{"formula": "tetragonal Cu4S3Se", "sg": "P-4m2, #115", "xc": "DFT-LDA", "average DOS within approximately ±0.2 eV of the Fermi level [states/eV per atom]": 0.781}
{"formula": "Nb5W4Co", "sg": "P4/mmm", "case": "+1.5% biaxial strain in the (100) plane", "xc": "r²SCAN", "remark": "not the ground state; doubtful", "average DOS within approximately ±0.2 eV of the Fermi level [states/eV per atom]": 0.712, "ΔE vs. the undeformed cell [meV per atom]": 9.305, "average in-plane stress (σ_xx + σ_yy)/2 (tensile > 0) [GPa]": 5.729}
{"formula": "V3Re4Si", "sg": "Pmmm", "case": "on the lattice of V3Mn4Si", "xc": "GGA-PBEsol", "average DOS within approximately ±0.2 eV of the Fermi level [states/eV per atom]": 0.461}
{"formula": "TaCr2C", "sg": "Cmmm", "xc": "vdW-DF-C09", "average DOS within approximately ±0.2 eV of the Fermi level [states/eV per atom]": 0.899, "average v_F [10⁵ m/s]": 2.299}
{"formula": "orthorhombic Sn4Ir4MgLi", "sg": "Pmm2, #25", "xc": "mTASK", "average DOS within approximately ±0.2 eV of the Fermi level [states/eV per atom]": 0.357}
{"formula": "MgPtNiIn", "sg": "F-43m", "case": "at 4 GPa", "xc": "HSE", "average DOS within approximately ±0.2 eV of the Fermi level [states/eV per atom]": 0.356, "average v_F [10⁵ m/s]": 9.599}
{"formula": "Mn2Sn", "sg": "P-62m", "case": "spins ferromagnetic", "xc": "vdW-DF-cx", "average DOS within approximately ±0.2 eV of the Fermi level [states/eV per atom]": 0.869, "spin polarisation in the vicinity of the Fermi level [%]": -61.48, "maximum site-projected spin moment [μ_B]": 3.163}
{"formula": "tetragonal RhTa", "sg": "P4/nmm, #129", "xc": "DFT-LDA", "average DOS within approximately ±0.2 eV of the Fermi level [states/eV per atom]": 0.899, "average v_F [10⁵ m/s]": 3.765}
{"formula": "tetragonal SnAu3Pt4", "sg": "I4/mmm, #139", "xc": "GGA-PBEsol", "average DOS within approximately ±0.2 eV of the Fermi level [states/eV per atom]": 0.385, "Voigt–Reuss–Hill shear modulus [GPa]": 43.97, "Hill Young's modulus E_H [GPa]": 123.4, "C11 [GPa]": 260.9, "C12 [GPa]": 172.3, "C13 [GPa]": 201.9}
{"formula": "monoclinic NiW3Ti2", "sg": "C2, #5", "case": "at p = 8 GPa", "xc": "r2SCAN+SOC", "average DOS within approximately ±0.2 eV of the Fermi level [states/eV per atom]": 0.847}
{"formula": "rhombohedral ZnNiCo2Sc4", "sg": "R-3m, #166", "case": "[1-100] axis strained uniaxially by +1.5%", "xc": "HSE", "average DOS within approximately ±0.2 eV of the Fermi level [states/eV per atom]": 0.525, "ΔE vs. the undeformed cell [meV per atom]": 1.599, "longitudinal stress in uniaxial tension (+) or compression (−) [GPa]": 2.127}
{"formula": "tetragonal PbTaY", "sg": "P4/nmm, #129", "case": "constrained to the YTaGe lattice", "xc": "HISS", "average DOS within approximately ±0.2 eV of the Fermi level [states/eV per atom]": 0.633}